Computed values

We ran harmonic transition-state theory on RPBE//rev-vdW-DF2 on the surface reaction CH₃O* → HCHO* + H* on the Ni-terminated δ-Ni₂Si(100) surface (axes b < a < c) and found that its log10 k_fwd (s⁻¹) at 200 °C is 2.9, its log10 k_fwd (s⁻¹) at 300 °C is 4.7, its log10 k_fwd (s⁻¹) at 400 °C is 5.9 and its log10 of the reverse reaction rate per site in s⁻¹ at unit coverages and 300 °C is 9.5.
We ran harmonic transition-state theory on rev-vdW-DF2 on CH₂CHCHC(a) → CHCHCHC(a) + H(a) on the Rh(211) facet (remark: this method missed its lab check on barriers) and found that its log10 k_fwd (s⁻¹) at 200 °C is 8.2, its log10 k_fwd (s⁻¹) at 300 °C is 9.0, its log10 k_fwd (s⁻¹) at 400 °C is 9.6 and its log10 of the reverse reaction rate per site in s⁻¹ at unit coverages and 300 °C is 7.7.
We ran harmonic transition-state theory on optB88-vdW//rev-vdW-DF2 on Ta(NH₃)Cl₄* → Ta(HCl)(NH₂)Cl₃* on the N-terminated ε-TaN(101̄1) surface (remark: the same calculation in rev-vdW-DF2 missed its lab check on barriers; only an estimate, as no saddle converged; further bonds break past the saddle) and found that its log10 k_fwd (s⁻¹) at 200 °C is -4.1, its log10 k_fwd (s⁻¹) at 300 °C is -0.9, its log10 k_fwd (s⁻¹) at 400 °C is 1.4 and its log10 k_r (s⁻¹) for the reverse reaction at 300 °C is 6.4.
We ran harmonic transition-state theory on RPBE//rev-vdW-DF2 on the dissociation of adsorbed cyclo[C(CH₃)(SiI₂)CHCHCHCH] into adsorbed MeCp and SiI₂ on the Si-terminated (011) surface of PtSi (lattice parameters b < a < c) and found that its log10 k_fwd (s⁻¹) at 200 °C is -0.1, its log10 k_fwd (s⁻¹) at 300 °C is 2.3, its log10 k_fwd (s⁻¹) at 400 °C is 4.1 and its log10 of the reverse reaction rate per site in s⁻¹ at unit coverages and 300 °C is 0.3.